Computed values

1. ZrVP in Pnma, (001) surface, 11.7 Å film: PBE density of electronic states g(E) within roughly 0.2 eV on either side of the Fermi level 0.743 states/eV per atom
2. rhombohedral yttrium monochloride (YCl) in R-3m: LDA (VWN) density of electronic states g(E) within roughly 0.2 eV on either side of the Fermi level 1.760 states/eV per atom, mean Fermi speed 0.894 10⁵ m/s